transition-state theory on ωB97M-V//r2SCAN+rVV10 gives the reaction [CH3O3S]* + Ru(tmm)(CO)3 → [CH3O3S]Ru(tmm)(CO)2* + CO (Ru(tmm)(CO)3 = tricarbonyl(trimethylenemethane)ruthenium) at a full inhibitor layer of methanesulfonic acid (bound by MeSO3H + OH* → CH3SO3* + H2O; 0.7 per nm²) on SiOCH, modeled as methylated amorphous SiO2 with 2.8 Si-CH3 and 1.4 OH per nm² (1.45 nm² surface unit cell, gas-phase pressure of 10 Pa) (remark: not checked against measurements; an unconfirmed saddle; one patch of a glass that a learned potential made; the slab may have a lower form; with estimated vibrations) a log10 of net reaction events per site per second at 150 °C, disregarding competing reactions of -16.5, a log10 of net reaction events per site per second at 250 °C, disregarding competing reactions of -13.5 and a log10 of net reaction events per site per second at 350 °C, disregarding competing reactions of -11.4.
ωB97M-V//ωB97X-D3(BJ) predicts that gaseous AsH(tBu) (name: (tert-butyl)hydridoarsenic) (remark: not checked against measurements) has a vertical IE of 8.23 eV, an AIE (cation rearranges) of 7.63 eV, an electron affinity at the fixed neutral geometry of 1.00 eV, an adiabatic electron affinity (EA_a) of 1.08 eV and an anion vertical detachment energy of 1.09 eV.
B2GP-PLYP-D3(BJ)//ωB97X-D3(BJ) predicts that the gas-phase ion-pair formation e⁻ + SnHEt2 → SnEt2⁺ + H⁻ + e⁻ (remark: not checked against measurements) has a 0 K thermochemical threshold energy of 8.72 eV.
optB88-vdW//rev-vdW-DF2 gives MoCl3(ads) → MoCl2(ads) + Cl(ads) on the Mo(111) surface (remark: this method puts whole depositions too far uphill) a reaction energy with each species adsorbed separately of -0.18 eV.
ωB97M-V/C-PCM//B3LYP-D4 predicts that Si–O bond cleavage in Si(OH)F2-OSiH3 (a cluster model of SiO2) by F⁻ in aqueous solution (1 further explicit water, etchant at 1 mol/L, associative path) (remark: this method missed its lab check; the change with temperature is unreliable; with so few waters the separated reactants lie too high, so the etchant seems too reactive) has a common logarithm of the transition-state theory (TST) rate per bond per second in 1 molar etchant at 80 °C of 1.1.
PBE0-D3(BJ)//ωB97X-D3(BJ) gives the post-reaction complex of the ligand exchange ZnCl2 + Al(C2H5)3 → Zn(C2H5)Cl + Al(C2H5)2Cl in the gas phase (spin-zero state) (remark: not checked against measurements) a H(298 K) − ΣH(free reactants, 298 K) of -162.4 kJ/mol.
r2SCAN-D4//ωB97X-D3(BJ) gives the gas-phase dissociation InMe3(PMe3) → InMe3 + PMe3 (remark: not checked against measurements) a bond cleavage energy at 0 K of 0.76 eV.
DD-PBE0 on HSE06 geometries gives a substitutional In impurity adjacent to interstitial Fe in diamond cubic Si [Fd-3m] (charge +1, spin 2, about Cs symmetry, nucleus: Fe with 9 Si at 2.41 to 2.85 Å and 1 In at 2.77 Å, part of the defect and with the most spin) (remark: transition-metal guests' couplings missed their lab check; the orbital term is left out, and may be large) an isotropic hyperfine constant a of iron-57 of -9.61 MHz and an iron-57 axial hyperfine constant (A∥ − A_iso)/2 of 1.75 MHz.
PBE0-D3(BJ) predicts that the gas-phase reaction CH3N(CH3)CHO → HN(CH3)2 + CO (remark: not checked against measurements) has a reaction enthalpy Δ_rH at T = 298 K of 107.5 kJ/mol and a reaction entropy at 298 K and 1 bar of 152 J/(mol K).
HSE06 on r2SCAN geometries predicts that an In atom (bonded to 5 O and 1 H; to 6 O without the defect; 2.05 Å from the defect) at an O vacancy holding one H (charge +1; as H on metal; the missing O was bonded to 3 In; nearest metals In at 2.0 Å, In at 2.2 Å, In at 2.2 Å, Ga at 3.0 Å and Zn at 3.1 Å) in amorphous In-Ga-Zn-O (In:Ga:Zn = 4:2:3) (remark: such values missed their lab check, which had only other elements; a learned potential made the glass) has a ¹¹⁵In quadrupolar coupling constant C_Q of -308 MHz.
hybrid DFT (HSE06) predicts that free-standing monolayer 1T-SnSe2 (remark: such values missed their lab check) has an absolute valence band edge energy on the vacuum scale of -6.58 eV.
ωB97M(2)//PBE0-D3(BJ) predicts that gaseous MoOBr2 has an energy of the broken-symmetry singlet relative to the triplet of 27.9 kJ/mol.
r2SCAN on r2SCAN+rVV10 geometries gives a Cl atom (in AlCl2; bonded to Al; accepting an H bond from N; one of 2 alike) of the adsorbed product of the step N-H* + AlCl3 → N-AlCl2* + HCl on β-Si3N4(0001) with 6.0 NH2 and 6.0 NH per nm² (coverage 0.67 per nm²) (remark: the product may have lower forms) a ground-state Bader charge of Cl of -0.83 e, a Bader charge on core-ionised Cl, counting the hole's positive charge of 0.00 e, a screening electrons gained by the adsorbate with the core hole (Bader count, which overstates charge transfer) of 0.16 and a range (max − min) of Cl 2p3/2 shifts over like atoms in the initial-state approximation of 0.26 eV.
PBE0-D3(BJ)//ωB97X-D3(BJ) predicts that gaseous tBuOH (name: tert-butanol) has a vertical IE of 9.99 eV and an IP_ad of 9.45 eV.
LAK with a full core hole on r2SCAN geometries gives an O atom (neighbours In at 2.08 Å (which has 4 O), In at 2.09 Å (5 O), In at 2.63 Å (6 O); 3.28 Å from the defect) at an O vacancy (charge 0; the missing O was bonded to 3 In and 1 Ga; nearest metals In at 1.9 Å, In at 2.2 Å, In at 2.5 Å, Ga at 3.1 Å and Ga at 3.5 Å) in amorphous In-Ga-O with In:Ga = 3:1 (1 eV broadening, energies calibrated against the measured ZnO peak) (remark: such values missed their lab check; a learned potential made the glass; it may ionize in a larger cell; includes a lasting rearrangement of the glass) an oxygen K-edge XAS onset (0.25 Mb cross-section threshold) of 529.79 eV, a center of gravity of the O K-edge absorption from 528 to 548 eV of 537.96 eV, a X-ray absorption peak energy E_p (O K edge, 1st of 3 peaks) of 532.9 eV, an O K-edge XAS peak position (peak 2 of 3) of 537.5 eV and a hν at O K-edge XAS peak 3 of 3 of 542.6 eV.
HSE06 on r2SCAN geometries gives InP (F-43m) with Be on 6.25% of the In sites (1.2×10²¹ cm⁻³) (periodic array of neutral dopants, at the undoped r2SCAN+rVV10 lattice, no spin-orbit coupling) (remark: this method missed its lab check) a doping-induced increase in optical bandgap of 0.517 eV, an optical effective mass of holes m*_opt of 0.536 m_e and an ω_p (unscreened) of 1.78 eV.
DD-r2SCAN gives a Fe dopant on an In site in bixbyite In2O3 [Ia-3] (ground-state structure at each charge state q) (remark: not checked against measurements) a relaxation volume of the defect with charge 0 of -6.6 Å^3.
hybrid DFT (HSE06) gives a Si dangling bond (backed by one Ge, one O and one Si) with added Cl near the interface of HfO2/SiO2 on Si0.75Ge0.25(001) strained to Si (0.6 Å into the Si0.75Ge0.25 from interface 1, the upper (001) face of Si0.75Ge0.25 against SiO2) (remark: one site in one model; the site was built around H, so may be tight; a lower structure may be missing; not checked against measurements) a defect passivation energy with a reservoir of Cl2 molecules and a mid-gap Fermi level in Si0.75Ge0.25 (negative for an exothermic reaction) of -2.46 eV and a passivation reaction energy (negative if exothermic) from HCl, releasing 1/2 H2 (Fermi level at mid-gap of Si0.75Ge0.25) of -1.48 eV.
r2SCAN+rVV10 gives rock salt-type GaN:Zn,Ta (4.17% Zn, 2.08% Ta, relative to all cations) (unstressed, disorder represented by a single Ga45Zn2TaN48 quasirandom cell) (remark: not checked against measurements) a lattice constant a of 4.222 angstrom.
transition-state theory on r2SCAN+rVV10 gives the reaction O-H* + MoO2Cl2 → O-MoO2Cl* + HCl at a full inhibitor layer of dichlorodimethylsilane (bound by SiMe2Cl2 + H* → SiC2H6Cl* + HCl; 3.6 per nm²) on a-Al2O3 with a surface OH coverage of 7.2 per nm² (1.11 nm² surface unit cell, gas-phase pressure of 10 Pa) (remark: not checked against measurements; one patch of a glass that a learned potential made; the slab has a lower form; with estimated vibrations) a log10 of the attempt frequency for reaction from the adsorbed state in s⁻¹ at 400 °C of 12.4 and a decadic logarithm of the rate coefficient in s⁻¹ for reaction out of the adsorbed state at 400 °C of -5.4.
r2SCAN+rVV10 gives GeH4 adsorbed on monolayer WSe2 (freestanding) (coverage 0.66 × 10¹⁴ cm⁻², molecular state) (remark: not checked against measurements) an energy of adsorption, negative when adsorption is favorable of -0.19 eV.
ωB97M-V/SMD//B3LYP-D4 gives H3O⁺-promoted hydrolysis of the Si–Cl bond of Si(OH)3-Cl in aqueous acid (3 additional explicit water molecules, 1 M etchant, associative mechanism) (remark: this method missed its lab check; probably too high, as the hydronium must stay beside the bond) an in vacuo electronic energy contribution to the free energy of activation at 25 °C of -1.2 kJ/mol, a solvation part of ΔG_act (continuum model, T = 25 °C) of -10.3 kJ/mol, a zero-point vibrational energy (ZPVE) contribution to the Gibbs energy of activation at 25 °C of 17.1 kJ/mol, a thermal enthalpy term in the activation free energy at 25 °C of -5.7 kJ/mol and an entropic contribution (−TΔS‡) to the Gibbs free energy of activation at 25 °C of 64.6 kJ/mol.
r2SCAN+rVV10 gives Ga-doped polar orthorhombic ZrO2 (Pca2₁) with Ga on 6.25% of cation sites and charge-compensating vacancies on 1.56% of O sites (unstressed, disorder represented by a single Zr30Ga2O63 quasirandom cell) an effective coordination number (ECN) of Ga of 4.9, an average length of bonds to Ga of 1.956 angstrom, an effective coordination number (ECN) of Zr of 6.6, an average length of bonds to Zr of 2.139 angstrom, an effective coordination number (ECN) of O of 3.3 and an average length of bonds to O of 2.127 angstrom.
optB88-vdW//rev-vdW-DF2 predicts that the reaction CH3O* → HCHO* + H* on Si-terminated C49-TiSi2(021) (axes a < c < b) (remark: the same calculation in rev-vdW-DF2 missed its lab check) has an energy barrier for the surface reaction from the adsorbed initial state of 1.73 eV.